B3LYP-D4/C-PCM with 12 explicit outer waters run on [CuF(H2O)3] in water, tetrahedral configuration, multiplicity 1 finished: d_avg(Cu–F) = 2.228 Å, Cu–water bond distance (avg.) = 2.125 Å, number of hydrogen bonds accepted from the solute by outer-shell water molecules = 6, no. of H-bonds accepted from outer H₂O = 5
B3LYP-D4/C-PCM with 12 explicit outer waters run on [CuF2(OH)(H2O)2]⁻ dissolved in water, square pyramidal, doublet finished: d_avg(Cu–F) = 1.965 Å, Cu–O(H) bond length (avg.) = 1.928 Å, Cu–water bond distance (avg.) = 2.194 Å, number of hydrogen bonds accepted from the solute by outer-shell water molecules = 5, no. of H-bonds accepted from outer H₂O = 7